Simulation summary

## Fe2W2MoO12 (No. 2)
r2SCAN+U results
volumetric strain ΔV/V_0 due to filling with Li: -3.8 %
average Li insertion potential vs. Li metal: 2.91 V
energy of the Li-filled structure relative to competing phases: 54 meV/atom
moles of Li atoms taken up per mole of host formula units: 1
mean binding energy of lithium atoms in the host's interstices: 2.91 eV